## splitting of surface-bound BOC(CH3)(CHC(CH3)(O)) into surface-bound acac and one B adatom on the (110) face of Mo, acac: acetylacetonate
RPBE//rev-vdW-DF2 results
activation energy from the adsorbed reactant: 1.13 eV

## SiH2Cl(a) → SiH2(a) + Cl(a) on the Ru(0001) facet
r²SCAN+rVV10//rev-vdW-DF2 results
remark: the same calculation in rev-vdW-DF2 missed its lab check
activation energy from the adsorbed reactant: 0.32 eV

## carbon-depositing step CHCH(C)O* → CHCHO* + C* on the (211) face of rhodium
optB88-vdW//rev-vdW-DF2 results
remark: the same calculation in rev-vdW-DF2 missed its lab check
activation energy from the adsorbed reactant: 0.41 eV

## the reaction N2H4* → NH2NH* + H* on Ir(111) precovered with 13.6 F per nm², 1.03 nm² cell
r²SCAN+rVV10//rev-vdW-DF2 results
remark: the same calculation in rev-vdW-DF2 missed its lab check on clean surfaces' barriers
activation energy from the adsorbed reactant: 2.51 eV
reverse barrier referenced to the products adsorbed separately: 1.17 eV
coverage-induced shift of the transition-state energy from its clean-surface value, both relative to the gas phase: -1.29 eV